The (1 1 0) facet of copper hafnium sulfide (Cu2HfS3) in C2/m, #12 (3.6 Å slab) was studied in DFT-PBEsol, where its ionization potential equals 5.42 eV.
A neutral Sr vacancy in strontium palladium phosphide (SrPdP) in P-6m2, #187 (24-site supercell) was studied in DFT-r2SCAN, where its average outward relaxation of the first-neighbor shell around the defect equals 0.001 Å and its largest host-atom relaxation distance equals 0.070 Å.